| formula | space group | system | theory | remark | surface energy γ [J m⁻²] | expt. |
|---|---|---|---|---|---|---|
| WTaGeSi3(010) slab | #38 | 9.2 Å thick layer | MS2 | doubtful: it includes the strain energy of another functional's geometry | 2.34 | - |
| Zr3Ga2 | P4/mbm | (100) surface, 3.6 Å film | LDA | doubtful: it includes the strain energy of another functional's geometry | 2.30 | - |
| LaBO3 | Pnma | (010) surface, 7.6 Å film | SevenNet-l3i5 (machine-learned potential) | - | 1.10 | - |
| disilver trioxide(010) slab | #43 | 6.4 Å thick layer | PBE | doubtful: it includes the strain energy of another functional's geometry | 0.93 | - |
| GaBP2 | P3m1 | (11-20) surface, 7.0 Å film | PBE+D3(BJ) | - | 0.72 | - |
| Al4ZnAg2Pd(010) slab | #38 | 7.4 Å thick layer | PBEsol | - | 1.13 | - |
| Bi2Ba2O2Se3(010) slab | #12 | 4.2 Å thick layer | PBE | doubtful: it includes the strain energy of another functional's geometry | 0.39 | - |
| NbHfC2(010) slab | #59 | 4.6 Å thick layer | WC | doubtful: it includes the strain energy of another functional's geometry | 2.12 | - |
| Au2PbP2 | Cmcm | (110) surface, 12.7 Å film | PBE | - | 0.35 | - |
| Li2CuO2 | Immm | (010) surface, 5.6 Å film | r²SCAN | doubtful: it includes the strain energy of another functional's geometry | 0.72 | - |
| Mo | Im-3m | (001) surface, 7.9 Å film | PW91 | doubtful: it includes the strain energy of another functional's geometry | 3.29 | Mo (Im-3m): mean surface energy 2.6 J/m² |
| Cu | Fm-3m | (111) surface, 10.3 Å film | PBEsol | - | 1.66 | Cu (Fm-3m): mean surface energy 1.7 J/m² (solid-vapor) |
| WAs2 | C2/m | (100) surface, 12.0 Å film | PBE | - | 1.10 | - |
| orthorhombic platinum monosilicide(100) slab | #62 | 11.2 Å thick layer | PBEsol | - | 1.74 | - |
| MgZnO2 | Cmmm | (010) surface, 15.4 Å film | rSCAN | doubtful: it includes the strain energy of another functional's geometry | 3.59 | - |
| Y2C electride | R-3m | (11-20) surface, 7.2 Å film | LDA | doubtful: it includes the strain energy of another functional's geometry | 1.40 | - |